Within WC, ordered RhSn1.5Ge0.5 (No. 42) (with the lattice vectors of Rh2InSn3) is found to have a density of states within about 0.2 eV of the Fermi level of 0.440 states/eV per atom.

Al2 Ir1 Pt1 (No. 225) was studied in r²SCAN+rVV10, where its density of states within about 0.2 eV of the Fermi level equals 0.568 states/eV per atom and its mean Fermi velocity equals 5.336 10⁵ m/s.

ordered Ta1.5Nb1.5Pt (No. 155) was studied in hybrid DFT (HSE06) (remark: doubtful: the average over energy may be far from the value at the Fermi level itself, and can even change the other way), where its density of states within about 0.2 eV of the Fermi level equals 0.777 states/eV per atom.

Al1 Nb1 (No. 11) (with the lattice vectors of VAl) was studied in DFT (LDA), where its density of states within about 0.2 eV of the Fermi level equals 0.594 states/eV per atom and its mean Fermi velocity equals 4.012 10⁵ m/s.

Within hybrid DFT (HSE06), Al2 Co1 Ru1 (No. 65) is found to have a density of states within about 0.2 eV of the Fermi level of 0.235 states/eV per atom.

Within DFT (r2SCAN), Sc4AlGa3 (Cm) (at 5 GPa) is found to have a density of states within about 0.2 eV of the Fermi level of 0.863 states/eV per atom.

Within DFT (r2SCAN), Cu4 Li2 Pt1 (No. 139) (with the lattice vectors of PtAu2Cu4) is found to have a density of states within about 0.2 eV of the Fermi level of 0.307 states/eV per atom.

Within r²SCAN+rVV10, Ca1 Ni2 Y1 (No. 123) is found to have a density of states within about 0.2 eV of the Fermi level of 0.548 states/eV per atom and a mean Fermi velocity of 5.078 10⁵ m/s.

Ag3 Mg3 Pd2 (No. 189) was studied in DFT (r2SCAN), where its density of states within about 0.2 eV of the Fermi level equals 0.324 states/eV per atom.

Al1 Au2 (No. 12) was studied in DFT (r2SCAN), where its density of states within about 0.2 eV of the Fermi level equals 0.235 states/eV per atom.

Within optB88-vdW, Sc1 Zn2 (No. 191) is found to have a density of states within about 0.2 eV of the Fermi level of 0.714 states/eV per atom and a mean Fermi velocity of 4.566 10⁵ m/s.

Within DFT (r2SCAN), Nb1 O1 (No. 221) ([111] axis strained by +1%, remaining dimensions unchanged) is found to have a density of states within about 0.2 eV of the Fermi level of 0.337 states/eV per atom, a Drude plasma energy (mean over directions) of 5.282 eV, a Drude plasma energy (in the basal plane) of 5.285 eV, a Drude plasma energy (along c) of 5.276 eV, a resistivity times mean free path, ρλ (mean over directions) of 11.38 10⁻¹⁶ Ω m² and a resistivity times mean free path, ρλ (in the basal plane) of 11.41 10⁻¹⁶ Ω m².

Within TASK, ordered PtSi0.75Ge0.25 (No. 6) ([001] axis strained by -3%, remaining dimensions unchanged) is found to have a density of states within about 0.2 eV of the Fermi level of 0.209 states/eV per atom.

Within hybrid DFT (HSE06), TiNbCu (P4/nmm) is found to have a density of states within about 0.2 eV of the Fermi level of 0.737 states/eV per atom.

Within DFT (r2SCAN), Ag1 Cr1 Ni2 (No. 123) is found to have a density of states within about 0.2 eV of the Fermi level of 0.826 states/eV per atom and a mean Fermi velocity of 3.188 10⁵ m/s.

Within WC, C3 Cr1 Ti1 W1 (No. 156) (with the lattice vectors of TiWTaC3) is found to have a density of states within about 0.2 eV of the Fermi level of 0.401 states/eV per atom, a spin polarisation near the Fermi level of 12.89 % and a largest spin moment on one atom of 1.981 μB.

Within rVV10, Ni2 Te1 (No. 63) is found to have a density of states within about 0.2 eV of the Fermi level of 1.228 states/eV per atom.

Within LDA (VWN), VMo (Cmmm) is found to have a density of states within about 0.2 eV of the Fermi level of 0.868 states/eV per atom, a mean Fermi velocity of 5.227 10⁵ m/s, a Drude plasma energy (mean over directions) of 7.421 eV and a resistivity times mean free path, ρλ (mean over directions) of 6.049 10⁻¹⁶ Ω m².

Within TM, MgLa3N (Pm-3m) is found to have a density of states within about 0.2 eV of the Fermi level of 0.911 states/eV per atom.

Within SG4, Pd1 Y1 Zn4 (No. 160) is found to have a density of states within about 0.2 eV of the Fermi level of 0.518 states/eV per atom.

Within hybrid DFT (HSE06), Mn1 Ti4 (No. 87) is found to have a density of states within about 0.2 eV of the Fermi level of 0.745 states/eV per atom.

Within MS0, TaMo3 (Fm-3m) is found to have a density of states within about 0.2 eV of the Fermi level of 0.494 states/eV per atom and a mean Fermi velocity of 7.088 10⁵ m/s.

Within DFT-PBEsol, Cu2 Sc1 (No. 191) (with the lattice vectors of ScZn2) is found to have a density of states within about 0.2 eV of the Fermi level of 0.756 states/eV per atom, a mean Fermi velocity of 4.398 10⁵ m/s, a Drude plasma energy (mean over directions) of 5.304 eV, a Drude plasma energy (in the basal plane) of 5.822 eV, a Drude plasma energy (along c) of 4.076 eV and a resistivity times mean free path, ρλ (mean over directions) of 9.332 10⁻¹⁶ Ω m².

Within rMS-RPBEl, As1 N1 Nb3 (No. 221) is found to have a density of states within about 0.2 eV of the Fermi level of 0.352 states/eV per atom.